{"formula": "Mg2LaAs2", "sg": "P-3m1", "xc": "SOGGA", "volume [Å³/atom]": 23.4}
{"formula": "CaMgTe2", "sg": "R-3m", "xc": "MGGAC", "electron effective mass [m_e]": 0.40}
{"formula": "ZnTe", "sg": "F-43m", "case": "[001], [110] shear strain component = +4.5%", "xc": "r2SCAN", "static dielectric constant": 10.6, "experiment": "unstrained ZnTe (cubic, F-43m): static permittivity = 10 (unclamped)"}
{"formula": "Ti₂VB₂", "sg": "P4/mbm", "xc": "HSE06", "formation energy [eV/atom]": -0.70}
{"formula": "Ag2B", "sg": "Pnnm", "xc": "PBEsol", "remark": "without LO-TO splitting", "highest zone-center phonon [cm-1]": 470}
{"formula": "RbInGeBr6", "sg": "P312", "xc": "r2SCAN", "remark": "without LO-TO splitting", "highest zone-center phonon [cm-1]": 194}
{"formula": "CoGe2", "sg": "Cmce", "case": "+1.5% biaxial strain in the (001) plane, other dimensions held", "xc": "r2SCAN", "lowest optical phonon at the zone centre (negative if imaginary) [cm⁻¹]": 110.8}
{"formula": "ScRhNiCd", "sg": "F-43m", "xc": "PET-OMat-S (machine-learned potential)", "formation energy [eV/atom]": -0.44}